{"formula": "clean copper (111) surface", "case": "RuO4 adsorbed on a full inhibitor layer of 3-hexyne (bound by hexyne → C6H9* + ½ H2; 2.7 per nm²), less one molecule per cell,, 1.48 nm² surface unit cell", "xc": "r2SCAN+rVV10", "shortest O–Cu distance between the molecule and the surface (O in the molecule, Cu in the surface) [Å]": 1.94, "Δz of the precursor's Ru from the undisturbed layer's top heavy atom, positive above it [Å]": -1.0, "Q_Bader(adsorbate) [e]": -2.13}